{"compound": "WNbSi3C5", "space_group": "P3m1", "method": "PET-OMat-S (machine-learned potential)", "VRH shear modulus G [GPa]": 89.38, "aggregate Young's modulus Y (VRH) [GPa]": 232.6, "C11 [GPa]": 333.8, "C12 [GPa]": 108.5, "C13 [GPa]": 117.0, "C33 [GPa]": 411.7}
{"compound": "alpha-YSF", "method": "PET-OMAD-S+D3(BJ) (machine-learned potential)", "VRH shear modulus G [GPa]": 65.81, "aggregate Young's modulus Y (VRH) [GPa]": 166.5, "C11 [GPa]": 194.9, "C12 [GPa]": 76.65, "C13 [GPa]": 80.99, "C33 [GPa]": 194.0}